Formula & Space group & Functional & min. optical phonon freq. at Γ (imag. as negative) [cm⁻¹] \\
\hline
monoclinic VB$_{3}$ & C2/m & DFT-PBEsol & 332.0 \\